Relaxed structures from a DFT study of cyclo[CH2CH2CH2CH2CH2CH2] adsorbed on Al/Ru-terminated RuAl(110)

They can include metastable forms and reference structures, such as a clean host or a free molecule. Learned potentials proposed many of the starting structures, and made any amorphous part.

A slab (Al32C6H12Ru32), relaxed in rev-vdW-DF2 with the first 32 atoms held:
82
Lattice="10.3674 0 0 -3.4558 9.7744 0 0 0 25" pbc="T T F"
Ru 0.864 1.222 6
Al 3.456 1.222 6
Ru 6.048 1.222 6
Al 8.639 1.222 6
Al 0 3.665 6
Ru 2.592 3.665 6
Al 5.184 3.665 6
Ru 7.776 3.665 6
Ru -0.864 6.109 6
Al 1.728 6.109 6
Ru 4.32 6.109 6
Al 6.912 6.109 6
Al -1.728 8.553 6
Ru 0.864 8.553 6
Al 3.456 8.553 6
Ru 6.048 8.553 6
Al 0 0 8.116
Ru 2.592 0 8.116
Al 5.184 0 8.116
Ru 7.776 0 8.116
Ru -0.864 2.444 8.116
Al 1.728 2.444 8.116
Ru 4.32 2.444 8.116
Al 6.912 2.444 8.116
Al -1.728 4.887 8.116
Ru 0.864 4.887 8.116
Al 3.456 4.887 8.116
Ru 6.048 4.887 8.116
Ru -2.592 7.331 8.116
Al 0 7.331 8.116
Ru 2.592 7.331 8.116
Al 5.184 7.331 8.116
Ru 0.866 1.221 10.21
Al 3.455 1.222 10.209
Ru 6.044 1.222 10.211
Al 8.639 1.222 10.212
Al -0.001 3.666 10.212
Ru 2.593 3.663 10.21
Al 5.187 3.67 10.225
Ru 7.771 3.664 10.206
Ru -0.864 6.114 10.206
Al 1.728 6.11 10.212
Ru 4.32 6.106 10.206
Al 6.912 6.109 10.232
Al -1.731 8.548 10.225
Ru 0.862 8.556 10.211
Al 3.456 8.553 10.214
Ru 6.051 8.554 10.206
Ru 2.602 0.015 12.302
Ru 7.776 0.006 12.305
Al 1.72 2.449 12.34
Ru 4.309 2.429 12.302
Al 6.908 2.447 12.334
Ru 9.503 2.435 12.302
Al -1.72 4.881 12.301
Ru 0.872 4.89 12.302
Al 3.462 4.886 12.333
Ru 6.049 4.885 12.341
Ru -2.589 7.33 12.341
Al -0.005 7.333 12.334
Ru 2.586 7.329 12.305
Al 5.176 7.336 12.306
Al -3.453 9.769 12.333
Al 1.736 9.769 12.34
H 6.169 5.05 14.414
H 7.659 7.161 14.414
H -1.599 4.798 14.963
H 5.303 7.243 15.251
C 6.008 5.202 15.53
C 7.463 7.263 15.53
H 5.006 4.795 15.737
H -2.858 8.343 15.736
C 6.076 6.697 15.821
H 7.06 3.357 15.985
C 8.488 4.995 16.017
H -0.814 6.89 15.985
C 7.092 4.421 16.272
C -1.806 6.503 16.272
H -1.13 4.466 16.627
H 5.846 6.86 16.892
H 6.869 4.463 17.355
H -1.921 6.699 17.355

A slab (Al32C6H12Ru32), relaxed in rev-vdW-DF2 with the first 32 atoms held:
82
Lattice="10.3674 0 0 -3.4558 9.7744 0 0 0 25" pbc="T T F"
Ru 0.864 1.222 6
Al 3.456 1.222 6
Ru 6.048 1.222 6
Al 8.639 1.222 6
Al 0 3.665 6
Ru 2.592 3.665 6
Al 5.184 3.665 6
Ru 7.776 3.665 6
Ru -0.864 6.109 6
Al 1.728 6.109 6
Ru 4.32 6.109 6
Al 6.912 6.109 6
Al -1.728 8.553 6
Ru 0.864 8.553 6
Al 3.456 8.553 6
Ru 6.048 8.553 6
Al 0 0 8.116
Ru 2.592 0 8.116
Al 5.184 0 8.116
Ru 7.776 0 8.116
Ru -0.864 2.444 8.116
Al 1.728 2.444 8.116
Ru 4.32 2.444 8.116
Al 6.912 2.444 8.116
Al -1.728 4.887 8.116
Ru 0.864 4.887 8.116
Al 3.456 4.887 8.116
Ru 6.048 4.887 8.116
Ru -2.592 7.331 8.116
Al 0 7.331 8.116
Ru 2.592 7.331 8.116
Al 5.184 7.331 8.116
Ru 0.868 1.224 10.206
Al 3.452 1.218 10.225
Ru 6.046 1.224 10.21
Al 8.64 1.222 10.211
Al 0 3.667 10.212
Ru 2.594 3.666 10.21
Al 5.184 3.666 10.209
Ru 7.772 3.667 10.211
Ru -0.868 6.109 10.207
Al 1.727 6.11 10.214
Ru 4.321 6.107 10.211
Al 6.915 6.115 10.226
Ru 6.047 8.549 10.206
Al -1.729 8.553 10.232
Ru 0.863 8.557 10.206
Al 3.455 8.552 10.212
Ru 2.59 0.005 12.339
Al 5.177 0.002 12.333
Al 10.359 0.007 12.299
Al 1.73 2.442 12.333
Al 6.918 2.439 12.339
Ru -0.865 2.453 12.302
Ru 4.329 2.459 12.302
Ru 0.863 4.883 12.305
Al 3.447 4.894 12.34
Ru 6.036 4.874 12.302
Al 8.635 4.894 12.334
Al 0.006 7.327 12.309
Ru 2.597 7.334 12.305
Al 5.187 7.33 12.334
Ru 7.772 7.333 12.342
Ru 4.312 9.773 12.301
H -2.51 7.549 14.416
H -1.015 9.653 14.406
H 10.2 0.146 14.943
H -0.16 7.468 15.271
C -2.322 7.455 15.534
C -0.862 9.512 15.525
H 3.596 0.144 15.733
H 7.995 6.377 15.749
C -0.936 8.02 15.83
H 1.543 1.59 15.951
H 5.954 7.836 15.977
C -3.344 9.729 15.998
C 1.507 0.53 16.252
C 6.946 8.224 16.265
H 9.729 0.49 16.603
H -0.715 7.868 16.904
H 1.726 0.502 17.336
H 7.056 8.034 17.349

A slab (Al32C6H12Ru32), relaxed in rev-vdW-DF2 with the first 32 atoms held:
82
Lattice="10.3674 0 0 -3.4558 9.7744 0 0 0 25" pbc="T T F"
Ru 0.864 1.222 6
Al 3.456 1.222 6
Ru 6.048 1.222 6
Al 8.639 1.222 6
Al 0 3.665 6
Ru 2.592 3.665 6
Al 5.184 3.665 6
Ru 7.776 3.665 6
Ru -0.864 6.109 6
Al 1.728 6.109 6
Ru 4.32 6.109 6
Al 6.912 6.109 6
Al -1.728 8.553 6
Ru 0.864 8.553 6
Al 3.456 8.553 6
Ru 6.048 8.553 6
Al 0 0 8.116
Ru 2.592 0 8.116
Al 5.184 0 8.116
Ru 7.776 0 8.116
Ru -0.864 2.444 8.116
Al 1.728 2.444 8.116
Ru 4.32 2.444 8.116
Al 6.912 2.444 8.116
Al -1.728 4.887 8.116
Ru 0.864 4.887 8.116
Al 3.456 4.887 8.116
Ru 6.048 4.887 8.116
Ru -2.592 7.331 8.116
Al 0 7.331 8.116
Ru 2.592 7.331 8.116
Al 5.184 7.331 8.116
Ru 0.865 1.218 10.207
Al 3.456 1.221 10.232
Ru 6.047 1.227 10.206
Al 8.64 1.222 10.212
Al 0.001 3.665 10.214
Ru 2.595 3.666 10.206
Al 5.181 3.661 10.224
Ru 7.774 3.668 10.21
Ru -0.867 6.11 10.211
Al 1.728 6.109 10.212
Ru 4.323 6.109 10.21
Al 6.912 6.109 10.209
Al -1.724 8.557 10.226
Ru 0.86 8.551 10.206
Al 3.455 8.554 10.212
Ru 6.05 8.551 10.211
Ru 7.784 0.002 12.302
Al 1.721 2.449 12.308
Ru 4.324 2.445 12.339
Al 6.909 2.446 12.333
Ru 9.499 2.441 12.305
Al -1.72 4.882 12.34
Ru 0.865 4.894 12.305
Al 3.459 4.883 12.332
Ru 6.059 4.902 12.302
Al -0.003 7.335 12.334
Ru 2.592 7.323 12.302
Al 5.176 7.336 12.34
Ru 7.766 7.316 12.303
Al -3.448 9.773 12.335
Ru -0.86 9.773 12.342
Al 1.737 9.769 12.3
H 2.783 0.162 14.414
H 4.215 2.311 14.41
H 1.945 9.762 14.946
H 1.863 2.325 15.266
C 2.628 0.304 15.533
C 4.023 2.406 15.528
H 4.039 3.487 15.733
H -1.814 9.642 15.75
C 2.655 1.8 15.828
C 5.119 0.172 16.001
H 6.126 2.098 15.971
H 0.286 8.265 15.967
C 5.148 1.679 16.262
C 0.287 9.328 16.261
H 2.431 9.436 16.605
H 2.43 1.953 16.901
H 5.033 1.869 17.346
H 0.071 9.355 17.346

A slab (Al32C6H12Ru32), relaxed in rev-vdW-DF2 with the first 32 atoms held:
82
Lattice="10.3674 0 0 -3.4558 9.7744 0 0 0 25" pbc="T T F"
Ru 0.864 1.222 6
Al 3.456 1.222 6
Ru 6.048 1.222 6
Al 8.639 1.222 6
Al 0 3.665 6
Ru 2.592 3.665 6
Al 5.184 3.665 6
Ru 7.776 3.665 6
Ru -0.864 6.109 6
Al 1.728 6.109 6
Ru 4.32 6.109 6
Al 6.912 6.109 6
Al -1.728 8.553 6
Ru 0.864 8.553 6
Al 3.456 8.553 6
Ru 6.048 8.553 6
Al 0 0 8.116
Ru 2.592 0 8.116
Al 5.184 0 8.116
Ru 7.776 0 8.116
Ru -0.864 2.444 8.116
Al 1.728 2.444 8.116
Ru 4.32 2.444 8.116
Al 6.912 2.444 8.116
Al -1.728 4.887 8.116
Ru 0.864 4.887 8.116
Al 3.456 4.887 8.116
Ru 6.048 4.887 8.116
Ru -2.592 7.331 8.116
Al 0 7.331 8.116
Ru 2.592 7.331 8.116
Al 5.184 7.331 8.116
Ru 0.862 1.224 10.21
Al 3.457 1.222 10.212
Ru 6.052 1.223 10.206
Al 8.636 1.218 10.225
Al 0 3.666 10.209
Ru 2.589 3.667 10.211
Al 5.184 3.666 10.212
Ru 7.778 3.665 10.21
Ru -0.863 6.106 10.211
Al 1.731 6.114 10.225
Ru 4.316 6.109 10.207
Al 6.911 6.109 10.214
Ru 0.863 8.549 10.205
Al -1.729 8.552 10.211
Al 3.455 8.553 10.232
Ru 6.047 8.556 10.206
Al 5.175 0.006 12.299
Ru 7.774 0.003 12.34
Al 10.361 0.002 12.332
Al 1.735 2.439 12.34
Al 6.914 2.441 12.333
Ru -0.854 2.459 12.302
Ru 4.319 2.453 12.302
Ru 0.853 4.873 12.302
Al 3.452 4.894 12.335
Ru 6.046 4.882 12.305
Al 8.631 4.893 12.34
Ru -2.587 7.333 12.305
Al 0.004 7.33 12.333
Ru 2.588 7.333 12.341
Al 5.19 7.326 12.308
Ru -0.872 9.772 12.301
H 2.645 7.581 14.408
H 4.241 9.611 14.416
H 5.123 0.246 14.943
H 4.981 7.375 15.269
C 2.822 7.476 15.527
C 4.388 9.454 15.534
H 8.867 0.029 15.742
H 2.711 6.403 15.742
C 4.235 7.965 15.829
H 0.75 7.975 15.947
C 5.379 0.029 15.998
H 6.9 1.582 15.985
C 6.803 0.521 16.269
C 1.758 8.303 16.251
H 4.654 0.6 16.601
H 4.446 7.796 16.903
H 1.842 8.101 17.335
H 7.014 0.463 17.354

A slab (Al32C6H12Ru32), relaxed in rev-vdW-DF2 with the first 32 atoms held:
82
Lattice="10.3674 0 0 -3.4558 9.7744 0 0 0 25" pbc="T T F"
Ru 0.864 1.222 6
Al 3.456 1.222 6
Ru 6.048 1.222 6
Al 8.639 1.222 6
Al 0 3.665 6
Ru 2.592 3.665 6
Al 5.184 3.665 6
Ru 7.776 3.665 6
Ru -0.864 6.109 6
Al 1.728 6.109 6
Ru 4.32 6.109 6
Al 6.912 6.109 6
Al -1.728 8.553 6
Ru 0.864 8.553 6
Al 3.456 8.553 6
Ru 6.048 8.553 6
Al 0 0 8.116
Ru 2.592 0 8.116
Al 5.184 0 8.116
Ru 7.776 0 8.116
Ru -0.864 2.444 8.116
Al 1.728 2.444 8.116
Ru 4.32 2.444 8.116
Al 6.912 2.444 8.116
Al -1.728 4.887 8.116
Ru 0.864 4.887 8.116
Al 3.456 4.887 8.116
Ru 6.048 4.887 8.116
Ru -2.592 7.331 8.116
Al 0 7.331 8.116
Ru 2.592 7.331 8.116
Al 5.184 7.331 8.116
Ru 0.862 1.222 10.212
Al 3.453 1.225 10.213
Ru 6.046 1.222 10.21
Al 8.639 1.216 10.212
Al 0.004 3.672 10.226
Ru 2.588 3.668 10.215
Al 5.179 3.666 10.212
Ru 7.772 3.657 10.199
Ru -0.864 6.11 10.2
Al 1.723 6.103 10.226
Ru 4.319 6.111 10.211
Al 6.914 6.11 10.221
Ru 6.053 8.549 10.214
Al -1.728 8.55 10.223
Ru 0.871 8.559 10.2
Al 3.462 8.556 10.212
Ru 2.6 0.009 12.305
Al 5.184 0.004 12.336
Ru 7.776 0 12.31
Al 1.722 2.448 12.341
Ru 4.319 2.444 12.307
Al 6.906 2.441 12.331
Ru 9.493 2.425 12.3
Al 3.451 4.892 12.338
Ru 6.041 4.878 12.302
Al 8.636 4.875 12.279
Ru -2.586 7.324 12.335
Al 0.01 7.342 12.287
Ru 2.603 7.348 12.299
Al 5.192 7.328 12.341
Al -3.448 9.766 12.342
Ru 0.861 4.889 12.354
H 0.33 5.151 14.387
H -1.893 6.672 14.544
H 8.422 4.021 14.994
H 0.352 7.511 15.188
C 0.473 5.361 15.497
C -1.644 6.765 15.638
H 1.561 5.358 15.664
C -0.124 6.732 15.811
H -2.045 7.744 15.946
H 0.197 3.261 15.968
C 8.635 4.263 16.054
H 6.948 5.631 16.161
C -0.218 4.238 16.267
C 8.027 5.628 16.39
H 8.149 3.472 16.647
H 0.122 6.987 16.86
H 0.005 4.364 17.344
H 8.121 5.812 17.477
